Computed values

With r2SCAN, of the electrons alone, we obtain for orthorhombic Sn2TlCsTe4 (space group I222, no. 23) a refractive index n of 3.523 and a n_max − n_min of 1.032. With r2SCAN+rVV10, we obtain for Gd2SnO2Cl4 (space group P-3m1) a ΔEf of -2.64 eV/atom.